Calculated properties

formula; space group; system; theory; density of states within about 0.4 eV of the Fermi level [states/eV per atom]
orthorhombic In2NAs; Pmc21; V(In)^{0} center (site 1 of 2), 32-site supercell; DFT-PBEsol; 0.295
rhombohedral Sc7TaPt2Pd4Zn2; R3m; two solute atoms far from each other; DFT-HSE06; 0.521
Ba3Sr3Ca8; P-1; neutral Ca vacancy (next to 2 Ba, 6 Ca and 4 Sr), 28-atom cell; DFT-HSE06; 1.065
tetragonal TiRh4Zn2Ge; P4/mmm; Pb(Ge) center, 1-in-4 replacement; r2SCAN+SOC; 0.337
orthorhombic Sr2CuZn7; C222; Ni(Zn) center (site 4 of 5), 1-in-21 replacement; DFT-PBEsol; 0.519
Sr2RhPt3Si4; P-4m2; neutral Pt vacancy (4-fold site), 30-atom cell; DFT-r2SCAN; 0.455
monoclinic TaNb15C8; Cm; -; DFT-HSE06; 0.222
monoclinic VMoPt4Si6; Pm; -; MS-PBEl; 0.218